Simulation summary

crystal; space group; case; method; electron affinity (EA) [eV]; lab value
HfO2(100) slab; Pca21, orthorhombic; 10.4 Å film; DFT (PBE); 2.8; HfO2 (phase not stated): electron affinity 2.5 eV
ordered HfS0.5Se1.5; C2/m, monoclinic; freestanding sheet, 1 layer; PBE+D3(BJ); 5.0; -